Simulation summary

When Cl substituting for Se in Sc2CuSe4 (space group I41/amd) (1 in 16) is calculated with HSE06 hybrid DFT, the D(E) averaged from about 0.4 eV below to about 0.4 eV above EF is 0.334 states/eV per atom.
When GaIr₂Ca₂ (space group Immm) is calculated with MS1, the D(E) averaged from about 0.4 eV below to about 0.4 eV above EF is 0.483 states/eV per atom.
We ran SCAN on Al₄RhMg₂Ge₂ (space group C2/m) and found that its D(E) averaged from about 0.4 eV below to about 0.4 eV above EF is 0.222 states/eV per atom.
We ran GGA-PBEsol on a neutral Mo vacancy (next to 4 Al, 9 Mo and 1 Ti) in TiMo5Al2 (space group R-3m) (32-atom cell) and found that its D(E) averaged from about 0.4 eV below to about 0.4 eV above EF is 0.832 states/eV per atom.
When Zn₄TiZr (space group F4̄3m) is calculated with DFT-LDA, the D(E) averaged from about 0.4 eV below to about 0.4 eV above EF is 0.879 states/eV per atom, the spin polarization near the Fermi level is -10.48 % and the highest spin magnetic moment among all atomic sites is 0.845 Bohr magnetons.
We ran r2SCAN meta-GGA on neutral Au on the Pd site (Au_Pd) in Au₅Pd₂Mg (space group Pbam) (32 atoms per supercell) and found that its D(E) averaged from about 0.4 eV below to about 0.4 eV above EF is 0.253 states/eV per atom.
We ran r²SCAN+SOC on the neutral Ge vacancy (V_Ge) (site 1 of 2) in Ge₂Si₃C₃ (space group Pm) (32 atoms per supercell) and found that its D(E) averaged from about 0.4 eV below to about 0.4 eV above EF is 0.133 states/eV per atom.
When a Sb substitutional on P (Sb_P) (site 1 of 2) in hexagonal zirconium monophosphide (1 out of 16) is calculated with WC, the D(E) averaged from about 0.4 eV below to about 0.4 eV above EF is 0.342 states/eV per atom.
We ran GGA-PBEsol on InPd₆Ti (space group P4/mmm) and found that its D(E) averaged from about 0.4 eV below to about 0.4 eV above EF is 0.526 states/eV per atom.
When MnFeCo2 (space group P4/mmm) is calculated with r2SCAN meta-GGA, the D(E) averaged from about 0.4 eV below to about 0.4 eV above EF is 0.506 states/eV per atom, the spin polarization near the Fermi level is 20.94 % and the highest spin magnetic moment among all atomic sites is 3.170 Bohr magnetons.
When neutral W on the Al site (W_Al) in AlW₅N₆ (space group P3m1) (48 atoms per supercell) is calculated with GGA-PBEsol, the D(E) averaged from about 0.4 eV below to about 0.4 eV above EF is 0.516 states/eV per atom.
When a Pt substitutional on Cu (Pt_Cu) in Cu₃Sc₃SiGe₂ (space group P31m) (1 out of 9) is calculated with GGA-PBEsol, the D(E) averaged from about 0.4 eV below to about 0.4 eV above EF is 0.310 states/eV per atom.